First-principles data

crystal; case; method; remark; result
hydroxylated α-Al2O3(0001) slab bearing 15.3 bridging OH per square nanometer of surface; "band of the bend of OH bonded to two Al (the highest in wavenumber of 3 such; 5 modes per cell) at the reacting site before the step O-H* + MoCl5 → O-MoCl4* + HCl, 1.4 nm² surface cell"; r2SCAN+rVV10; such values missed their lab check in r2SCAN+rVV10; "harmonic wavenumber (intensity-weighted mean) 933 cm-1; harmonic wavenumber with D in place of H 701 cm-1"
β-Si3N4(0001) with 6.0 OH and 6.0 NH per nm²; dicarbonyl(cyclopentadienyl)(ethyl)ruthenium adsorbed, 1.50 nm² cell; HSE06-D3(BJ)//r2SCAN+rVV10; "not checked against measurements; the slab has a lower form"; molecular adsorption energy (negative if bound) -0.71 eV
dissociative ionization of gaseous BCl(NH3) to BCl⁺ + NH3 + 2e⁻ by electron impact; -; PBE0-D3(BJ)//ωB97X-D3(BJ); not checked against measurements; thermochemical threshold energy at 0 K 10.08 eV
reaction SiCl* → Cl* + Si* on Si-terminated TiSi(210) (axes b < c < a); -; optB88-vdW//rev-vdW-DF2; the same calculation in rev-vdW-DF2 missed its lab check; activation barrier from the adsorbed reactant 0.14 eV
InGaZnO4 (amorphous); "In atom (bonded to 6 O; 3.66 Å from the defect) at an O vacancy holding one H (charge -1; as H on metal; the missing O was bonded to 1 In, 2 Ga and 1 Zn; nearest metals Ga at 1.8 Å, Ga at 2.1 Å, In at 2.3 Å, Zn at 2.4 Å and In at 3.7 Å)"; LAK on r2SCAN geometries; "such values missed their lab check, which had only other elements; a learned potential made the glass; metals trap two of the electrons, and in HSE06 such forms are almost never as stable as charge +1; the sign means little, as η is near 1"; quadrupole coupling C_Q of ¹¹⁵In 214 MHz
loss of one H atom from adsorbed SiH2CH3 to the surface, forming SiHCH3* and H*, on Si-terminated WSi2(112) in the tetragonal phase; -; harmonic transition-state theory on rev-vdW-DF2; "this method missed its lab check on barriers; the saddle has no imaginary mode on a rigid slab"; "log10 of the forward rate constant in s⁻¹ (200 °C) 9.5; log10 of the forward rate constant in s⁻¹ (300 °C) 9.8; log10 of the forward rate constant in s⁻¹ (400 °C) 10.1; log10 of the backward rate constant in s⁻¹ (300 °C, per site at unit coverages) 7.0"
aqueous conversion of [Fe(C2H4NO2)(H2O)4]²⁺ (octahedral, sextet, ligand bound by 1 O on N and 1 carbonyl O, protonated at amide N) to [Fe(C2H4NO2)(H2O)5]²⁺ (pentagonal bipyramidal, sextet, ligand bound by 1 O on N and 1 carbonyl O, protonated at amide N); "balanced by liquid water; ligand, in any protonation state: acetohydroxamate"; ωB97M-V/SMD//B3LYP-D4 with no outer waters; not checked against measurements; standard Gibbs energy change at 25 °C 21.5 kJ/mol
Pca2_1 ZrO2 (011) slab in vacuum (8 cation layers); polar axis along c, NH substituted for O, 1 per face per 38 Å² cell, face polarity as cut; r2SCAN on r2SCAN+rVV10 geometries; "not checked against measurements; the film left that phase as it relaxed, and what it became depends on the search; rough, as the bare film leaves this phase"; energy change from the bare film (per O replaced by NH, taking up NH3 and giving off H2O, negative if favorable) 1.248 eV